formula	space group	functional	result
EuP₆N₁₂H₄	Fmm2	r2SCAN	m_e* along c 0.80 m_e; electron effective mass along the b axis 0.82 m_e; electron effective mass m_e* along the a direction 1.1 m_e
Ba₂AmSnO₆	Fm3̄m	r2SCAN shifted to the HSE06 gap	direct-transition absorption coefficient α(589 nm) 0.00 per μm; ideal PCE at 0.5 μm absorber thickness (direct transitions only) 7.3 %
YRu₂P₂	I4/mmm	r2SCAN	L* (CIELAB colour) 73; CIELAB a* (+ red, − green) 1; CIELAB b* 5; CIELAB chroma C* 5
BeSO₄	I4̄	r2SCAN	energy separation between the two highest valence bands 0.00 eV
BaCuFeF₇	Cc	r2SCAN+U	m_e* (DOS) 18 m_e; N_c at 300 K 1.9e+21 cm^-3; energy offset of the next same-spin conduction band 0.00 eV; hole DOS mass m_dh 25 m_e; N_V (300 K) 3.2e+21 cm^-3; valence-band separation E_v1 − E_v2 within the VBM spin channel 0.00 eV
NbRhPtCu	I4̄m2	r2SCAN	density of states at the Fermi level with spin-orbit coupling 0.41 per eV per atom; cohesive energy with SOC 5.70 eV/atom
MnCo₂As	Fm3̄m	r2SCAN	ε″ (interband, 3 eV) 25; ε″ (interband, 5 eV) 6.3
GeSb4Te4	P-3m1	r2SCAN+rVV10	Ge 4s partial density of states at the Fermi level per eV per Ge atom 0.00; Ge 4p partial density of states at the Fermi level per eV per Ge atom 0.070; Sb 5s partial density of states at the Fermi level per eV per Sb atom 0.001; Sb 5p partial density of states at the Fermi level per eV per Sb atom 0.035; Te 5s partial density of states at the Fermi level per eV per Te atom 0.002; Te 5p partial density of states at the Fermi level per eV per Te atom 0.015
NaLa₆OsI₁₂	R3̄	r2SCAN+rVV10 shifted to the HSE06 gap	calculated onset–gap separation (E_onset − E_gap) 0.00 eV; lowest photon energy with direct absorption coefficient α_dir ≥ 10 μm⁻¹ 1.18 eV; direct-transition absorption coefficient α(589 nm) 6.0 per μm; ideal PCE at 0.5 μm absorber thickness (direct transitions only) 20.4 %
CaZn(AsO₄)F	C2/c	r2SCAN	average Bader volume of Ca 12.1 Å^3; average Bader volume of Zn 8.5 Å^3; average Bader volume of As 7.6 Å^3; average Bader volume of O 14.6 Å^3; average Bader volume of F 12.0 Å^3
AgBSe₂	P1̄	r2SCAN+rVV10	average Bader charge of Ag 0.31 e; average Bader charge of B 0.84 e; average Bader charge of Se -0.58 e
Ag₂MnHCl₆	Pnnm	r2SCAN+U	formation enthalpy -0.83 eV/atom
Cs2CuCl2F4	I4/mmm	r2SCAN	main component V_zz of the EFG tensor at Cs 5.03 ×10²¹ V/m²; (V_xx − V_yy)/V_zz at the Cs site 0.00; magnitude of e²qQ/h at the Cs site 0.417 MHz; highest nuclear quadrupole resonance frequency of cesium 0.089 MHz; main component V_zz of the EFG tensor at Cu 0.35 ×10²¹ V/m²; (V_xx − V_yy)/V_zz at the Cu site 0.00
Y4GeP3	Pm-3m	r2SCAN	ε″ (interband, 3 eV) 7.1; ε″ (interband, 5 eV) 8.5
NaCdAuTe₂	Pccm	r2SCAN+rVV10	m_h* (∥ b) 0.74 m_e; hole effective mass along the c axis 0.97 m_e; a-axis hole effective mass 1.1 m_e
Ti₇Sn₃O₂₀	Cmmm	r2SCAN	m_e* along c 0.73 m_e; electron effective mass m_e* along the a direction 1.2 m_e; electron effective mass along the b axis 3.1 m_e